Computed values

Within r2SCAN+rVV10, HfCp2Cl2 adsorbed on Si0.5Ge0.5(100)-(2×1), with one H on each dimer atom (molecular adsorbate, areal density 0.82 nm⁻²) (remark: one random arrangement of the alloy) is found to have a minimum nonbonded Hf(ads)···H(surf) distance of 3.27 Å, a largest change in d(Hf–C) from the free to the adsorbed molecule of 0.028 Å, a largest change in d(Hf–Cl) from the free to the adsorbed molecule of 0.015 Å and a largest change in C–C bond distance upon adsorption of 0.013 Å. H-capped diamond(111) (one H on every first-layer C) with adsorbed HfCl$_{4}$ (molecular adsorbate, areal density 1.14 nm⁻²) was studied in r2SCAN+rVV10, where its minimum nonbonded Hf(ads)···H(surf) distance equals 3.45 Å and its largest change in d(Hf–Cl) from the free to the adsorbed molecule equals 0.003 Å. HfCp2Cl2 adsorbed on Si(100)-(2×1), with one H on each dimer atom (molecular adsorbate, areal density 0.85 nm⁻²) was studied in r2SCAN+rVV10, where its minimum nonbonded Hf(ads)···H(surf) distance equals 3.27 Å, its largest change in d(Hf–C) from the free to the adsorbed molecule equals 0.029 Å, its largest change in d(Hf–Cl) from the free to the adsorbed molecule equals 0.015 Å and its largest change in C–C bond distance upon adsorption equals 0.013 Å.